DFT results

Calculations on HBr on the wurtzite ZnO(10-10) facet, hydroxylated with 3.0 terminal and 3.0 bridging OH per nm² and carrying 3.0 H$_2$O per nm² (coverage 0.75 per nm², reacted: split into Br (unbound) and H (on O), 1 Br-H bond opened) with r2SCAN+rVV10 yield a minimum H-O distance between adsorbate H and surface O of 1.00 Å and a shortest O-H···Br hydrogen bond length, from surface H to acceptor Br of 2.09 Å.

Calculations on atomic H adsorbed on amorphous Al2O3 with 7.2 F per nm² (coverage 0.90 per nm²) with r2SCAN+rVV10 (remark: one small patch, and a learned potential made the glass; the surface is metastable, as it has a lower form) yield a minimum H-O distance between adsorbate H and surface O of 0.99 Å.

Calculations on atomic hydrogen on the bare RuO$_2$(110) surface (coverage of 0.85 nm⁻²) with vdW-DF2 yield a minimum H-O distance between adsorbate H and surface O of 0.97 Å.

With r2SCAN+rVV10, we obtain for atomic H adsorbed on hydroxylated bixbyite In2O3(111), with 3.4 bridging OH per nm² (coverage of 0.56 nm⁻²) (remark: a self-trapped state could be lower; the gap nearly closes, so it's sensitive to the cell and method) a minimum H-O distance between adsorbate H and surface O of 0.97 Å.

Calculations on atomic H adsorbed on bare rutile GeO2(110) (coverage 0.93 per nm²) with r2SCAN+rVV10 (remark: a self-trapped state could be lower; the gap nearly closes, so it's sensitive to the cell and method) yield a minimum H-O distance between adsorbate H and surface O of 0.96 Å.

With rev-vdW-DF2, we obtain for atomic H adsorbed on TiN(111), with a full layer of O in the places of the next N, and H on one O in three (coverage of 1.08 nm⁻²) (remark: an idealized termination; at best metastable, as a reacted form is lower in r2SCAN+rVV10) a minimum H-O distance between adsorbate H and surface O of 0.97 Å.

With r2SCAN+rVV10, we obtain for H/m-WO$_3$(001) (bare surface) (coverage of 0.92 nm⁻²) (remark: the gap nearly closes, so it's sensitive to the cell and method) a minimum H-O distance between adsorbate H and surface O of 0.98 Å.

Calculations on clean β-Ga$_2$O$_3$(010) with an adsorbed H atom (coverage of 0.73 nm⁻²) with r2SCAN+rVV10 (remark: a self-trapped state could be lower; the gap nearly closes, so it's sensitive to the cell and method; the surface is metastable, as it has a lower form) yield a minimum H-O distance between adsorbate H and surface O of 1.05 Å.

Calculations on atomic H adsorbed on chlorinated rutile TiO2(110), with 2.6 terminal Cl and 2.6 bridging Cl per nm² (coverage 0.87 per nm²) with r2SCAN+rVV10 (remark: a self-trapped state could be lower; the gap nearly closes, so it's sensitive to the cell and method) yield a minimum H-O distance between adsorbate H and surface O of 0.98 Å.